With HSE06, we obtain for Sn2Pb3Se6 (space group C2) a formation energy of -0.47 eV/atom.
With r2SCAN, we obtain for CaInGeH (space group P3m1) a formation energy of -0.40 eV/atom.
Calculations on Sc₂Zr₃N₄ (space group P3̄m1) with optB88-vdW yield a formation energy of -1.88 eV/atom.
With HSE06, we obtain for Cu₂In₄BiSbTe₄ (space group C222) a formation energy of -0.32 eV/atom.